According to r2SCAN+rVV10, a surface O atom (bonded to 2 Al, and to Sb of the adsorbate; accepting an H bond from O; 0.1 Å above the adsorbate-free surface's top heavy atom) beside the adsorbed product of the step O-H* + Sb(NMe2)3 → O-Sb(NMe2)2* + HNMe2 on hydroxylated α-Al2O3(0001), with 15.3 bridging OH per nm² (coverage 0.73 per nm²) (remark: the product may have lower forms) has a shortest O–Al bond of 1.83 Å, a largest bonded O–Al distance of 1.96 Å, an O–Sb bond length to the adsorbate of 1.95 Å and a H-to-acceptor distance in the hydrogen bond received from oxygen of 2.19 Å.